formula & case & method & remark & result \\
\hline
electron-attachment-induced fragmentation of vapor-phase MnI(CO)3 into Mn(CO)3⁻ and neutral I & - & B2GP-PLYP-D3(BJ)//ωB97X-D3(BJ) & not checked against measurements; the double hybrid and the other functionals disagree; a ground state's spin is unsure & thermochemical threshold E$_{th}$(0 K) 3.10 eV \\
gaseous GaH3(NMe3)⁺ & doublet, cation of: trihydrido(trimethylamine)gallium & ωB97X-D3(BJ) & - & highest spin population (Hirshfeld) on one monatomic H ligand of the Ga center 0.33; Hirshfeld spin population on the trimethylamine ligand 0.03 \\